Relaxed structures from a DFT study of interstitial N near the interface of SiO2 on Si3N4

They can include metastable forms and reference structures, such as a clean host or a free molecule. Learned potentials proposed many of the starting structures, and made any amorphous part.

A periodic cell (H11N82O75Si97, charge -1, net moment 2 μB), relaxed in r2SCAN:
265
Lattice="11.3 0 0 0 11.3 0 0.0291 0.0511 25.4063" pbc="T T T"
O 6.333 10.155 0.105
Si 6.897 8.633 0.225
N 1.841 6.496 0.318
Si 3.243 9.748 0.28
O 10.528 10.601 0.306
O 9.021 5.932 0.359
N 10.751 7.88 0.397
Si 9.673 2.274 0.668
O 5.01 5.943 0.779
N 4.215 8.384 0.787
N 1.703 9.284 0.848
O 11.126 2.973 0.908
Si 1.187 2.03 1.04
N 3.808 11.165 1.048
Si 6.149 4.828 1.08
Si 5.542 10.934 1.248
N 8.345 3.126 1.256
Si 3.512 3.847 1.301
Si 10.043 6.646 1.395
N 6.301 1.064 1.573
O 2.596 2.551 1.638
N 5.12 3.534 1.703
N 9.297 0.891 1.804
N 6.657 7.979 1.808
Si 1.575 6.16 1.945
Si 10.651 11.143 1.87
Si 7.808 1.623 2.039
N 11.252 5.541 1.957
N 0.705 0.896 2.191
N 2.752 4.978 2.313
N 7.145 5.309 2.416
Si 5.062 8.436 2.354
Si 1.344 9.204 2.555
Si 5.552 2.173 2.699
Si 8.083 3.921 2.776
N 11.019 9.783 2.836
N 5.24 10.077 2.762
Si 7.433 6.953 2.949
N 9.191 7.154 2.877
H 10.303 9.071 2.942
Si 3.788 11.039 2.851
N 1.533 7.558 3.066
N 7.113 2.57 3.367
Si 11.035 4.646 3.405
H 3.658 6.914 3.46
N 2.42 10.2 3.476
N 4.337 1.275 3.587
N 0.916 3.434 3.701
N 9.551 3.895 3.679
N 4.438 7.516 3.671
Si 0.735 1.703 3.813
Si 2.425 4.238 3.825
H 9.745 1.854 4.139
N 10.507 1.269 4.444
Si 9.71 6.77 4.524
N 11.204 6.021 4.595
N 6.86 7.415 4.571
N 2.441 5.646 4.729
Si 1.392 6.916 4.726
N 1.987 1.137 4.864
N 3.496 3.513 4.943
Si 3.554 1.847 5.076
H 7.565 2.547 5.078
N 8.498 5.608 5.074
Si 1.932 10.709 5.083
Si 5.271 7.245 5.153
Si 9.156 4.11 5.412
N 0.391 10.396 5.699
Si 10.343 0.281 5.78
N 8.193 2.827 5.839
Si 3.364 4.957 5.938
Si 7.83 6.877 5.914
N 9.325 7.79 5.861
N 4.879 5.714 5.987
H 5.57 10.663 6.066
N 1.896 7.638 6.242
N 3.074 10.111 6.218
N 8.994 10.636 6.219
H 11.023 4.993 6.393
N 4.165 1.476 6.633
N 10.3 4.329 6.634
N 5.089 8.295 6.558
Si 3.379 8.51 6.834
Si 4.405 11.067 6.835
Si 9.326 9.091 6.918
N 10.771 0.822 7.319
N 6.922 0.947 7.256
Si 7.495 2.542 7.356
N 6.057 3.574 7.439
N 2.377 5.043 7.391
Si 5.813 5.273 7.383
N 7.028 6.562 7.376
Si 0.404 10.635 7.42
Si 7.932 10.954 7.597
N 7.694 9.187 7.696
Si 1.904 6.686 7.75
Si 6.352 8.143 7.857
Si 4.795 2.442 8.009
N 10.789 9.276 7.984
Si 10.302 3.779 8.226
N 0.632 3.094 8.334
N 3.229 7.597 8.329
N 1.594 0.2 8.359
N 8.888 2.799 8.441
Si 0.433 1.447 8.544
N 4.26 10.549 8.482
Si 2.082 3.91 8.665
N 4.946 5.476 8.841
N 0.638 6.874 8.93
N 3.377 2.87 9.015
N 8.602 11.297 9.14
N 5.737 1.65 9.156
Si 0.291 8.53 9.289
Si 2.745 10.756 9.362
Si 4.356 6.94 9.458
N 5.673 8.063 9.495
Si 9.161 1.568 9.588
N 10.274 4.804 9.599
H 5.309 4.859 9.559
Si 5.106 0.211 9.658
N 1.772 9.412 9.872
N 10.806 1.264 10.004
H 9.389 4.877 10.078
N 1.788 4.762 10.169
Si 0.308 5.669 10.199
N 6.292 10.581 10.401
N 3.615 0.497 10.531
Si 7.82 11.263 10.643
Si 3.203 2.186 10.668
N 10.912 8.651 10.866
Si 5.858 9.028 10.903
N 8.201 1.662 11
H 8.799 7.014 11.033
N 3.894 6.465 11.059
N 1.681 1.881 11.353
Si 2.991 4.987 11.368
Si 0.261 0.995 11.495
Si 1.155 9.234 11.451
N 3.796 3.482 11.73
Si 9.982 7.512 11.747
N 11.182 6.218 11.819
O 7.028 8.684 12.001
N 4.455 9.1 11.962
N 0.848 10.744 12.199
N 8.55 10.819 12.193
Si 3.732 7.593 12.349
N 2.011 8.026 12.437
Si 8.823 1.226 12.515
N 10.475 1.649 12.703
O 2.25 5.42 12.775
Si 1.14 6.597 12.928
O 5.644 4.69 13.038
Si 7.36 9.951 13.014
N 5.988 11.054 13.103
Si 4.495 3.542 13.32
N 9.607 8.151 13.302
Si 4.526 10.206 13.335
H 10.202 8.946 13.518
O 3.147 11.035 13.558
O 7.862 1.67 13.757
O 5.239 2.199 13.768
N 4.621 7.004 13.805
Si 1.555 10.779 13.758
O 7.445 6.742 13.932
Si 6.001 5.951 13.976
Si 6.365 1.118 14.06
Si 11.27 1.963 14.156
O 1.066 3.147 14.205
O 0.768 6.851 14.503
Si 8.406 7.948 14.51
O 0.794 0.627 14.572
O 3.508 3.807 14.641
O 1.257 9.46 14.645
N 7.545 9.441 14.663
N 4.802 9.523 14.931
O 10.187 2.283 15.293
Si 4.441 7.906 15.265
Si 2.154 3.316 15.408
O 6.195 5.186 15.406
Si 1.406 8.05 15.414
O 6.314 0.49 15.568
Si 6.244 10.145 15.663
O 2.935 7.698 15.784
O 9.111 7.762 15.957
O 2.358 1.877 16.204
O 5.504 7.401 16.409
O 1.45 4.355 16.494
Si 6.269 6.01 16.783
Si 10.209 1.999 16.868
O 10.397 5.738 16.857
O 0.736 8.232 16.874
O 8.723 1.514 17.198
O 0.054 0.941 17.267
Si 1.663 0.886 17.336
Si 9.257 6.811 17.252
O 6.154 9.907 17.286
Si 0.146 4.657 17.448
O 7.753 6.196 17.415
O 1.952 10.56 17.433
O 10.562 3.332 17.689
O 5.423 5.141 17.81
Si 1.196 9.247 18.068
O 4.677 2.764 18.351
Si 7.94 1.775 18.571
O 7.257 3.246 18.592
Si 5.818 10.742 18.638
O 6.8 0.692 18.748
O 2.249 1.552 18.699
Si 5.777 3.891 18.749
O 9.67 7.537 18.659
O 11.097 9.734 18.737
O 4.356 0.128 18.767
O 0.56 5.171 18.912
Si 3.811 1.621 19.109
O 2.083 8.387 19.159
Si 9.982 8.872 19.539
O 9.024 1.503 19.73
O 8.565 9.61 19.772
O 6.027 9.831 19.971
O 5.719 4.572 20.209
O 3.844 6.563 20.194
Si 0.73 4.998 20.506
Si 2.513 7.478 20.456
O 3.905 2.114 20.646
O 1.826 3.818 20.693
Si 7.38 9.847 20.87
O 1.331 6.454 20.95
O 10.615 8.759 21.043
Si 4.832 5.607 21.083
Si 8.966 0.998 21.263
O 10.651 4.565 21.3
Si 3.118 3.249 21.485
O 7.671 11.323 21.528
O 10.253 0.081 21.601
O 2.902 8.482 21.68
O 3.959 4.556 21.965
O 5.807 6.527 21.963
O 7.305 8.697 22.006
O 8.959 2.417 22.051
Si 10.858 9.975 22.122
O 1.138 10.282 22.342
Si 10.049 3.557 22.466
O 2.658 2.455 22.787
Si 6.831 7.391 22.865
Si 2.211 9.221 22.934
O 11.296 2.679 22.977
O 8.114 6.473 23.258
O 10.151 9.478 23.48
Si 1.415 2.936 23.669
O 9.358 4.329 23.713
O 1.461 4.62 23.735
O 1.299 8.157 23.757
O 3.703 6.554 23.972
O 3.247 9.839 24.029
Si 8.352 5.372 24.44
N 6.135 7.787 24.376
Si 2.563 5.512 24.553
H 9.584 1.826 24.708
O 1.521 1.868 24.884
O 6.933 4.787 25.009
Si 4.721 7.179 25.115
Si 9.986 9.282 25.072
O 3.384 4.247 25.154
O 8.469 8.889 25.327
Si 1.106 8.006 25.354

A periodic cell (H11N82O75Si97, charge -2, net moment 1 μB), relaxed in r2SCAN:
265
Lattice="11.3 0 0 0 11.3 0 0.0291 0.0511 25.4063" pbc="T T T"
O 6.333 10.153 0.106
Si 6.897 8.632 0.229
N 1.838 6.493 0.32
Si 3.244 9.744 0.283
O 10.525 10.602 0.304
O 9.02 5.936 0.358
N 10.75 7.878 0.395
Si 9.67 2.274 0.671
O 5.013 5.939 0.776
N 4.216 8.381 0.79
N 1.702 9.282 0.845
O 11.126 2.971 0.898
Si 1.185 2.027 1.039
N 3.81 11.163 1.045
Si 6.151 4.825 1.085
N 8.346 3.13 1.261
Si 3.511 3.845 1.301
Si 5.543 10.933 1.25
Si 10.042 6.646 1.402
N 6.301 1.064 1.571
O 2.597 2.546 1.63
N 5.12 3.531 1.701
N 9.292 0.89 1.798
N 6.659 7.976 1.809
Si 1.572 6.158 1.95
Si 10.648 11.144 1.872
Si 7.806 1.626 2.042
N 11.249 5.538 1.957
N 0.702 0.895 2.186
N 2.748 4.974 2.308
N 7.146 5.309 2.417
Si 5.063 8.433 2.36
Si 1.344 9.202 2.557
Si 5.55 2.17 2.702
Si 8.084 3.922 2.788
N 11.018 9.779 2.828
N 5.241 10.076 2.76
N 9.19 7.157 2.877
Si 3.787 11.038 2.854
Si 7.433 6.953 2.959
H 10.301 9.072 2.955
N 1.532 7.556 3.065
N 7.111 2.57 3.366
Si 11.033 4.647 3.413
H 3.649 6.921 3.464
N 2.419 10.2 3.469
N 4.336 1.273 3.583
N 0.915 3.432 3.694
N 9.55 3.897 3.687
N 4.44 7.51 3.67
Si 0.731 1.701 3.817
Si 2.425 4.235 3.826
H 9.747 1.873 4.162
N 10.502 1.264 4.436
Si 9.711 6.774 4.529
N 11.205 6.021 4.593
N 6.855 7.42 4.571
N 2.444 5.644 4.723
Si 1.396 6.914 4.736
N 1.988 1.134 4.852
N 3.496 3.509 4.935
Si 3.552 1.844 5.081
H 7.56 2.558 5.092
N 8.495 5.617 5.066
Si 1.929 10.704 5.086
Si 5.266 7.24 5.162
Si 9.153 4.123 5.428
N 0.389 10.395 5.693
Si 10.345 0.285 5.786
N 8.187 2.845 5.847
Si 3.36 4.951 5.943
Si 7.829 6.885 5.918
N 9.327 7.792 5.86
N 4.878 5.706 5.982
H 5.555 10.658 6.048
N 1.899 7.632 6.246
N 3.072 10.103 6.207
N 8.997 10.633 6.207
H 11.016 5.008 6.424
N 4.157 1.472 6.63
N 5.082 8.287 6.559
N 10.29 4.344 6.652
Si 4.399 11.063 6.833
Si 3.376 8.51 6.851
Si 9.331 9.097 6.919
N 6.923 0.942 7.198
N 10.783 0.832 7.313
Si 7.484 2.534 7.365
N 6.047 3.569 7.44
N 2.371 5.028 7.383
Si 5.81 5.265 7.386
N 7.023 6.558 7.372
Si 0.408 10.645 7.421
Si 7.916 10.951 7.573
N 7.686 9.18 7.67
Si 1.9 6.671 7.759
Si 6.346 8.139 7.859
Si 4.776 2.441 8.026
N 10.786 9.286 7.977
Si 10.301 3.768 8.243
N 1.603 0.198 8.349
N 0.63 3.092 8.342
N 3.225 7.583 8.337
N 8.884 2.786 8.444
N 4.258 10.523 8.466
Si 0.436 1.443 8.574
Si 2.089 3.898 8.686
N 4.947 5.472 8.841
N 0.609 6.879 8.903
N 3.382 2.859 9.031
N 5.765 1.613 9.105
N 8.57 11.283 9.116
Si 0.286 8.534 9.284
Si 2.746 10.757 9.372
Si 4.353 6.928 9.471
N 5.67 8.055 9.496
Si 5.102 0.198 9.644
Si 9.165 1.537 9.578
H 5.272 4.826 9.552
N 10.271 4.812 9.602
N 1.762 9.411 9.87
N 10.783 1.198 9.989
N 1.823 4.839 10.132
H 9.428 4.788 10.155
Si 0.315 5.677 10.189
N 6.284 10.566 10.401
N 3.637 0.483 10.518
Si 7.811 11.248 10.63
Si 3.111 2.145 10.728
N 10.9 8.646 10.855
Si 5.848 9.019 10.906
N 8.196 1.64 10.989
H 8.79 7.005 11.038
N 3.914 6.457 11.076
N 1.605 2.046 11.321
Si 2.991 4.97 11.369
Si 0.32 1.081 11.476
Si 1.135 9.253 11.454
N 3.818 3.482 11.73
Si 9.979 7.508 11.738
N 11.18 6.217 11.814
O 7.014 8.668 12.009
N 4.449 9.094 11.969
N 0.827 10.743 12.206
N 8.545 10.798 12.179
Si 3.723 7.589 12.351
N 2.005 8.027 12.434
Si 8.835 1.206 12.499
N 10.467 1.649 12.697
O 2.247 5.421 12.775
Si 1.138 6.598 12.92
Si 7.353 9.947 13.004
O 5.663 4.687 13.054
N 5.983 11.049 13.107
Si 4.501 3.541 13.308
N 9.611 8.151 13.297
Si 4.516 10.209 13.33
H 10.179 8.976 13.476
O 3.148 11.042 13.567
O 7.868 1.652 13.744
Si 1.547 10.792 13.737
O 5.247 2.205 13.783
N 4.621 7.003 13.818
O 7.451 6.74 13.949
Si 6.002 5.953 13.984
Si 6.369 1.117 14.051
Si 11.27 1.971 14.133
O 1.047 3.173 14.228
O 0.77 6.857 14.502
Si 8.413 7.955 14.503
O 0.809 0.647 14.572
O 3.515 3.81 14.643
N 7.547 9.443 14.659
O 1.269 9.478 14.657
N 4.801 9.526 14.935
O 10.186 2.276 15.284
Si 4.438 7.91 15.269
Si 2.158 3.327 15.401
O 6.194 5.195 15.422
Si 1.408 8.061 15.402
O 6.321 0.493 15.566
Si 6.247 10.149 15.65
O 2.933 7.705 15.794
O 9.116 7.772 15.958
O 2.367 1.891 16.211
O 5.495 7.411 16.428
O 1.466 4.366 16.507
Si 6.269 6.025 16.791
Si 10.218 1.999 16.854
O 10.397 5.741 16.859
O 0.735 8.237 16.87
O 8.733 1.514 17.203
Si 9.261 6.819 17.246
O 0.059 0.943 17.271
Si 1.668 0.892 17.324
O 6.168 9.914 17.281
Si 0.152 4.66 17.44
O 7.755 6.211 17.424
O 1.96 10.565 17.437
O 10.569 3.333 17.68
O 5.436 5.154 17.83
Si 1.2 9.249 18.057
O 4.688 2.769 18.355
Si 7.951 1.777 18.572
O 7.268 3.249 18.602
Si 5.829 10.746 18.628
O 2.255 1.551 18.697
O 9.677 7.54 18.659
O 11.106 9.738 18.741
O 4.367 0.134 18.765
O 6.811 0.696 18.758
Si 5.787 3.895 18.753
O 0.552 5.173 18.912
Si 3.816 1.624 19.102
O 2.084 8.387 19.156
Si 9.991 8.874 19.536
O 9.032 1.506 19.736
O 8.574 9.613 19.775
O 6.034 9.834 19.966
O 5.724 4.566 20.221
O 3.845 6.562 20.193
Si 0.727 4.998 20.502
Si 2.512 7.478 20.451
O 3.905 2.116 20.643
O 1.821 3.818 20.692
O 1.332 6.452 20.949
Si 7.383 9.847 20.866
O 10.62 8.759 21.043
Si 4.832 5.606 21.083
Si 8.97 0.997 21.265
O 10.649 4.566 21.302
Si 3.115 3.249 21.48
O 7.676 11.322 21.531
O 10.257 0.082 21.608
O 2.901 8.478 21.679
O 3.954 4.556 21.963
O 5.803 6.529 21.965
O 7.303 8.696 22.003
O 8.96 2.416 22.056
Si 10.861 9.973 22.124
O 1.141 10.279 22.345
Si 10.05 3.558 22.468
O 2.656 2.454 22.784
Si 6.829 7.391 22.867
Si 2.212 9.215 22.935
O 11.297 2.68 22.977
O 8.111 6.472 23.256
O 10.153 9.475 23.48
Si 1.416 2.936 23.67
O 9.358 4.333 23.713
O 1.462 4.619 23.735
O 1.299 8.151 23.757
O 3.703 6.553 23.974
O 3.249 9.832 24.029
Si 8.352 5.374 24.443
N 6.134 7.788 24.377
Si 2.563 5.512 24.557
H 9.575 1.832 24.707
O 1.522 1.865 24.881
O 6.934 4.785 25.009
Si 4.721 7.178 25.118
Si 9.987 9.281 25.074
O 3.385 4.245 25.151
O 8.467 8.888 25.319
Si 1.105 8.004 25.356

A periodic cell (H11N82O75Si97, charge -1), relaxed in r2SCAN:
265
Lattice="11.3 0 0 0 11.3 0 0.0291 0.0511 25.4063" pbc="T T T"
O 6.315 10.157 0.105
Si 6.88 8.636 0.223
N 1.817 6.494 0.309
Si 3.224 9.741 0.27
O 10.505 10.609 0.3
O 8.999 5.934 0.366
N 10.731 7.883 0.395
Si 9.645 2.278 0.666
O 4.996 5.945 0.778
N 4.196 8.381 0.786
N 1.68 9.282 0.832
O 11.096 2.981 0.899
Si 1.158 2.039 1.035
N 3.787 11.163 1.034
Si 6.132 4.828 1.08
Si 5.52 10.934 1.244
N 8.318 3.127 1.264
Si 3.491 3.85 1.294
Si 10.023 6.651 1.397
N 6.28 1.064 1.574
O 2.567 2.559 1.635
N 5.099 3.535 1.7
N 9.271 0.893 1.805
N 6.642 7.984 1.809
Si 1.556 6.166 1.938
Si 10.625 11.146 1.863
Si 7.784 1.623 2.044
N 11.233 5.549 1.958
N 0.669 0.91 2.188
N 2.733 4.985 2.304
N 7.123 5.309 2.424
Si 5.041 8.434 2.351
Si 1.316 9.201 2.537
Si 5.527 2.174 2.692
Si 8.059 3.921 2.781
N 10.993 9.783 2.825
N 5.21 10.077 2.758
Si 3.755 11.035 2.831
Si 7.415 6.956 2.947
N 9.171 7.148 2.888
H 10.275 9.074 2.933
N 1.518 7.562 3.06
N 7.088 2.569 3.378
Si 11.012 4.664 3.408
N 2.378 10.21 3.449
H 3.645 6.907 3.454
N 4.302 1.274 3.56
N 0.89 3.449 3.697
N 9.528 3.909 3.684
N 4.426 7.507 3.667
Si 0.694 1.719 3.804
Si 2.404 4.248 3.815
H 9.698 1.835 4.113
N 10.472 1.289 4.453
Si 9.698 6.787 4.542
N 11.192 6.037 4.602
N 6.846 7.395 4.571
N 2.432 5.653 4.722
Si 1.386 6.927 4.728
N 1.945 1.142 4.843
N 3.478 3.513 4.92
Si 3.509 1.846 5.029
H 7.535 2.56 5.096
N 8.518 5.609 5.138
Si 1.882 10.711 5.056
Si 5.255 7.233 5.15
Si 9.17 4.096 5.422
N 0.344 10.414 5.7
Si 10.318 0.337 5.817
N 8.196 2.797 5.849
N 9.286 7.848 5.846
Si 3.351 4.955 5.93
Si 7.816 6.89 5.924
N 4.879 5.694 5.983
N 3.057 10.101 6.149
H 5.605 10.695 6.145
N 1.892 7.639 6.247
N 8.927 10.732 6.27
H 11.085 4.904 6.362
N 5.074 8.289 6.547
N 4.144 1.464 6.571
N 10.351 4.257 6.617
Si 3.369 8.517 6.849
Si 4.349 11.045 6.801
Si 9.296 9.142 6.92
N 10.793 0.857 7.341
Si 7.55 2.63 7.392
N 2.385 5.03 7.382
Si 5.799 5.293 7.399
N 7.014 6.579 7.385
Si 0.395 10.654 7.424
N 6.076 3.585 7.488
N 6.835 1.051 7.552
N 7.654 9.213 7.702
Si 7.894 10.963 7.672
Si 1.902 6.676 7.755
Si 4.768 2.434 7.918
Si 6.322 8.15 7.863
N 10.763 9.302 7.984
Si 10.377 3.759 8.233
N 1.623 0.192 8.332
N 3.224 7.586 8.335
N 0.702 3.081 8.351
N 4.222 10.422 8.418
N 8.929 2.805 8.46
Si 0.473 1.442 8.598
N 5.866 1.328 8.677
Si 2.154 3.9 8.688
N 4.935 5.481 8.848
N 0.623 6.89 8.911
N 3.482 2.86 9.017
N 8.62 11.282 9.164
Si 0.277 8.542 9.288
Si 2.748 10.745 9.361
Si 5.14 0.068 9.543
Si 4.344 6.939 9.479
N 5.665 8.058 9.503
Si 9.199 1.55 9.607
H 5.269 4.844 9.56
N 10.331 4.793 9.59
N 1.759 9.425 9.88
N 10.812 1.212 10.007
N 1.868 4.833 10.13
H 9.45 4.855 10.077
Si 0.356 5.677 10.191
N 3.746 0.516 10.416
N 6.331 10.537 10.366
Si 3.177 2.146 10.723
Si 7.845 11.246 10.668
N 10.904 8.643 10.864
Si 5.874 9.001 10.924
N 8.202 1.652 11.002
H 8.811 6.98 11.047
N 3.933 6.462 11.086
N 1.669 1.974 11.266
Si 3.023 4.974 11.381
Si 0.352 1.063 11.49
Si 1.141 9.245 11.467
N 3.848 3.477 11.729
Si 9.996 7.493 11.749
N 11.21 6.21 11.813
O 7.05 8.674 12.013
N 4.473 9.098 11.971
N 0.842 10.736 12.218
N 8.57 10.81 12.203
Si 3.743 7.594 12.364
N 2.022 8.022 12.431
Si 8.86 1.224 12.519
N 10.499 1.657 12.699
O 2.269 5.411 12.779
Si 1.162 6.591 12.928
Si 7.381 9.944 13.027
O 5.67 4.69 13.056
N 6.011 11.05 13.095
Si 4.52 3.538 13.324
N 9.622 8.137 13.305
Si 4.542 10.211 13.34
H 10.213 8.941 13.504
O 3.171 11.048 13.544
Si 1.573 10.787 13.749
O 7.888 1.663 13.756
O 5.267 2.196 13.774
N 4.633 7.007 13.822
O 7.459 6.737 13.95
Si 6.012 5.951 13.994
Si 6.391 1.114 14.057
Si 11.29 1.969 14.15
O 1.077 3.161 14.223
O 0.793 6.855 14.504
Si 8.426 7.942 14.518
O 0.825 0.638 14.575
O 3.531 3.8 14.648
N 7.562 9.436 14.672
O 1.309 9.469 14.657
N 4.817 9.528 14.936
O 10.201 2.276 15.289
Si 4.454 7.911 15.279
Si 2.173 3.318 15.414
O 6.199 5.189 15.427
Si 1.429 8.055 15.416
O 6.338 0.485 15.564
Si 6.261 10.144 15.668
O 2.954 7.697 15.808
O 9.128 7.763 15.967
O 2.375 1.881 16.217
O 5.524 7.413 16.422
O 1.476 4.361 16.507
Si 6.281 6.019 16.799
Si 10.222 1.998 16.863
O 10.413 5.737 16.859
O 0.74 8.236 16.87
O 8.732 1.523 17.2
O 0.061 0.937 17.269
Si 1.67 0.887 17.337
Si 9.274 6.807 17.256
O 6.167 9.912 17.291
Si 0.164 4.656 17.447
O 7.768 6.196 17.424
O 1.961 10.562 17.443
O 10.58 3.33 17.685
O 5.435 5.158 17.834
Si 1.198 9.248 18.065
O 4.679 2.774 18.357
Si 7.948 1.782 18.57
O 7.262 3.252 18.599
Si 5.825 10.75 18.638
O 2.25 1.553 18.706
O 9.683 7.532 18.666
O 11.099 9.735 18.738
O 4.363 0.137 18.766
O 6.809 0.697 18.752
Si 5.781 3.896 18.758
O 0.562 5.171 18.917
Si 3.812 1.627 19.11
O 2.078 8.381 19.158
Si 9.986 8.872 19.539
O 9.029 1.509 19.733
O 8.566 9.605 19.775
O 6.027 9.836 19.972
O 5.718 4.563 20.226
O 3.838 6.555 20.195
Si 0.724 4.997 20.509
Si 2.506 7.472 20.452
O 3.904 2.116 20.65
O 1.814 3.814 20.704
Si 7.379 9.848 20.869
O 1.326 6.451 20.957
O 10.616 8.763 21.045
Si 4.825 5.602 21.087
Si 8.962 1.002 21.263
O 10.64 4.569 21.303
Si 3.111 3.246 21.487
O 7.67 11.323 21.529
O 10.249 0.089 21.608
O 2.895 8.479 21.676
O 3.948 4.554 21.972
O 5.795 6.528 21.969
O 7.296 8.699 22.008
O 8.943 2.421 22.054
Si 10.852 9.98 22.121
O 1.132 10.286 22.345
Si 10.035 3.561 22.466
O 2.648 2.45 22.79
Si 6.819 7.394 22.864
Si 2.2 9.215 22.925
O 11.279 2.677 22.977
O 8.102 6.477 23.262
O 10.139 9.48 23.477
Si 1.4 2.934 23.663
O 9.347 4.332 23.718
O 1.446 4.617 23.73
O 1.282 8.151 23.744
O 3.688 6.555 23.97
O 3.238 9.827 24.022
Si 8.338 5.375 24.441
N 6.121 7.789 24.376
Si 2.547 5.512 24.545
H 9.546 1.828 24.707
O 1.499 1.87 24.883
O 6.92 4.787 25.011
O 3.37 4.249 25.148
Si 4.706 7.179 25.111
Si 9.969 9.287 25.066
Si 1.084 8.003 25.34
O 8.452 8.895 25.327
